First-principles data

r2SCAN gives Ba2Mg6Ag3 (P-62m) a per-atom electron population of the occupied Ba(5p) states of 6.0, a barium 5p band centre (filled states only, Fermi level at zero) of -14.07 eV, a per-atom electron population of the occupied Ag(4d) states of 9.9 and a silver 4d band centre (filled states only, Fermi level at zero) of -5.11 eV. r²SCAN+rVV10 shifted to the HSE06 gap predicts that monoclinic Ga₂TlRbI₄ (P2/m) has a RI at 589 nm (close to the ab-plane normal) of 2.52, a 589 nm refractive index along an indicatrix axis inclined at 6° to a of 2.53 and a refractive index n along [010] at λ = 589 nm of 2.54. HSE06 gives monoclinic ScSr₂SbO₆ (C2/m) a computed Eg (direct) of 5.61 eV, a bandgap calculated with spin–orbit coupling (SOC) of 5.61 eV and a computed lowest direct bandgap including spin-orbit interaction of 5.61 eV. r²SCAN+rVV10 shifted to the HSE06 gap predicts that monoclinic C₂H₃ON₅ (P2₁/m) has a refractive index n along [010] at λ = 589 nm of 1.48, a refractive index along the c axis at 589 nm of 1.85 and an index of refraction for 589 nm light polarized perpendicular to the bc-plane of 1.91. r2SCAN gives tetragonal AcNaTe₂O₈ (I4̄) a distance to the convex hull of 66 meV per atom, a cohesion energy of 4.43 eV/atom, a calculated density of 5.90 g/cc and an E_form (SOC) of -1.768 eV/atom. r²SCAN shifted to the HSE06 gap gives monoclinic RbCuSe₂O₈ (C2/m) a RI (long-wavelength limit) of 1.98, an ε∞ of 3.91, a refractive index at 589 nm of 2.26, an optical birefringence (λ → ∞) of 0.421, a birefringence at a wavelength of 589 nm of 0.788 and a photon energy at which the direct absorption coefficient reaches 1 μm⁻¹ of 2.30 eV. r2SCAN gives rhombohedral Al₃CoZr₂ (R3̄m) an interband contribution to ε2 at 0.5 eV of 63, an interband contribution to ε2 at 0.75 eV of 46, an interband contribution to ε2 at 1 eV of 41, an interband contribution to ε2 at 1.25 eV of 33, an interband contribution to ε2 at 1.5 eV of 26 and an interband contribution to ε2 at 2 eV of 19. r2SCAN predicts that La2CoCuC (P4/mmm) has a DOS(EF) of 0.44 per eV per atom.